ZnNiF6 (R-3)
functional: r²SCAN+U
electron polaron coupling constant α: 4.12
Eb (electron polaron): 197 meV
Fröhlich coupling constant α for holes: 4.79
Eb (hole polaron): 231 meV
effective LO phonon energy ħω_LO: 45 meV

Hg2PCl2 (C2/m, monoclinic)
functional: r²SCAN+rVV10 and r²SCAN
electron polaron coupling constant α: 2.04
Eb (electron polaron): 32 meV
electron effective mass including polaronic renormalisation: 0.50 mₑ
Fröhlich coupling constant α for holes: 3.68
Eb (hole polaron): 58 meV
m_pol (holes): 2.8 mₑ